Simulation summary

With transition-state theory on RPBE//r²SCAN+rVV10, we obtain for the reaction Ge2H6(g) → Ge2H5* + H* (dissociative adsorption) at the two atoms of one dimer (bare Si and bare Si) on clean Si(001) 2×1 (2.36 nm² cell) (remark: r2SCAN+rVV10 missed its lab check on barriers) a log10 of the number of barrier crossings per second per free site from the gas at 1 Torr, 400 °C of -1.5, a log10 of the number of barrier crossings per second per free site from the gas at 1 Torr, 600 °C of -0.9, a log10 of the number of barrier crossings per second per free site from the gas at 1 Torr, 800 °C of -0.5 and a log10 of the number of barrier crossings per second per free site from the gas at 1 Torr, 1000 °C of -0.1.
Calculations on the reaction O-H* + SiHCl3 → O-SiHCl2* + HCl (first ligand exchange) on α-cristobalite SiO2(101) with 4.9 single silanols per nm² (1.63 nm² cell) with transition-state theory on HSE06-D3(BJ)//r²SCAN+rVV10 (remark: r2SCAN+rVV10 missed its lab check on barriers) yield a log10 of the number of barrier crossings per second per free site from the gas at 1 Torr, 100 °C of -3.6, a log10 of the number of barrier crossings per second per free site from the gas at 1 Torr, 200 °C of -2.7, a log10 of the number of barrier crossings per second per free site from the gas at 1 Torr, 300 °C of -2.1, a log10 of the number of barrier crossings per second per free site from the gas at 1 Torr, 400 °C of -1.7, a common logarithm of the rate constant in s⁻¹ for the adsorbed reactant to cross the barrier at 100 °C of 1.0 and a common logarithm of the rate constant in s⁻¹ for the adsorbed reactant to cross the barrier at 200 °C of 3.2.